Calculations on the transition state in the aqueous oxidation of the Ge-Si bond of GeH(SiH3)2-SiH3 (a cluster model of SiGe) by H2O2 with HCl (3 further explicit waters, etchant at 1 mol/L, its parts already together, one-step oxidation; at this point: Ge-O forms, Si-O forms, Ge-Si breaks, O-O breaks and 2 H transfers) with B3LYP-D4/C-PCM yield a Ge-Si bond distance (bond to the leaving group) of 2.516 Å, an unsigned wavenumber of the imaginary mode of 546 cm-1, a Ge···O distance for the bond being formed of 2.659 Å and a ∠(forming bond, bond to LG) of 41 deg.